Computed values

1. CHCHCHCHCC on Cu(111): rev-vdW-DF2 minimum adsorbate–surface C–Cu distance 2.00 Å, max. C-C bond length (adsorbate) 1.43 Å